Simulation summary

With transition-state theory on r2SCAN+rVV10 (no better than guessing on published processes), we obtain for the initial uptake of MoO2Br2 after the inhibitor butanethiol (100 Pa; a full layer wherever it stays) on bare (100) face of TiN vs. amorphous SiO₂ with 4.1 OH per nm² (gas-phase precursor at a pressure of 10 Pa) (remark: this method missed its lab check on sticking probabilities; first steps on ideal surfaces, not a film's selectivity; one patch of a glass that a learned potential made; the limits are for a further step that takes 1 s or no time; the slab has a lower form; this approach missed its lab check on selectivity; uptake on TiN(100) is rough) a lower limit of the base-10 logarithm of the rate of uptake on TiN(100) relative to that on SiO₂ at 250 °C of -10.4, a lower limit of the base-10 logarithm of the rate of uptake on TiN(100) relative to that on SiO₂ at 400 °C of -8.0, a lower limit of the base-10 logarithm of the rate of uptake on TiN(100) relative to that on SiO₂ at 550 °C of -7.2, a log10 of the TiN(100)/SiO₂ uptake rate ratio, upper limit, at 250 °C of -8.0, a log10 of the TiN(100)/SiO₂ uptake rate ratio, upper limit, at 400 °C of -6.1 and a log10 of the TiN(100)/SiO₂ uptake rate ratio, upper limit, at 550 °C of -5.6.